formula	space group	system	functional	remark	result
monoclinic HfO₂	-	carbon on the oxygen site neighboring interstitial copper (C(O)–Cuᵢ), in its lowest form at each charge	HSE06	the supercell may bias an open shell's anisotropy; not checked against measurements	slope of the defect formation energy versus biaxial strain in the (001) plane (tensile positive) for charge state 0 -167 meV/%; dE_f/dε (uniaxial stress ∥ [100], tensile ε > 0, q = 0) -56 meV/%
monoclinic Ga₂O₃	-	nitrogen on the oxygen site neighboring silicon on the gallium site (N(O)–Si(Ga)), in its lowest form at each charge	DD-r2SCAN	the pair may not be bound; the supercell may bias an open shell's anisotropy; not checked against measurements	change in formation energy per unit tensile biaxial strain in the (001) plane for charge state +1 with the Fermi level at the valence band maximum 5 meV/%; strain derivative of the defect formation energy under uniaxial tension along [100], charge state +1, Fermi level at the VBM -5 meV/%
corundum (Al₂O₃)	-	iron on the aluminum site (Fe(Al)), in its lowest form at each charge	HSE06	the supercell may bias an open shell's anisotropy; not checked against measurements	change in formation energy per unit tensile biaxial strain in the (001) plane for charge state -1 with the Fermi level at the valence band maximum -270 meV/%; strain derivative of the defect formation energy for uniaxial stress along [100] (tensile strain positive), charge state -1, E_F at the VBM, minimum over defect orientations -99 meV/%; max. dE_f/dε over orientations (uniaxial stress ∥ [100], tensile ε > 0, q = -1, E_F = E_VBM) -86 meV/%
ZnGaInO₄	P2/m, #10	vanadium on the gallium site, with its cations ordered, in its lowest form at each charge	HSE06	the supercell may bias an open shell's anisotropy; not checked against measurements	slope of the defect formation energy versus biaxial strain in the (001) plane (tensile positive) for charge state 0 -16 meV/%; dE_f/dε (uniaxial stress ∥ [100], tensile ε > 0, q = 0) 1 meV/%
monoclinic ZrO2	P21/c	Sn on Zr's site, in its lowest form at each charge	HSEsol	the supercell may bias an open shell's anisotropy; not checked against measurements	change in formation energy per unit tensile biaxial strain in the (001) plane for charge state +1 with the Fermi level at the valence band maximum 21 meV/%; strain derivative of the defect formation energy under uniaxial tension along [100], charge state +1, Fermi level at the VBM 13 meV/%